hydroxylated monoclinic HfO2(-111), with 2.3 terminal OH and 2.3 bridging OH per nm², surface Hf atom (bonded to 6 O, and to F of the adsorbate; 1.5 Å below the adsorbate-free surface's top heavy atom) beside reacted SF4 (split into F3S (on O) and F (on Hf)), coverage 0.76 per nm²
functional: PBEsol ΔSCF on r²SCAN+rVV10 geometries
remark: its lab check passed, but had no case like this; other products may be lower; less sure for a transition metal in a compound
ΔE$_{B}$(Hf 4f7/2) relative to the substrate line: 0.05 eV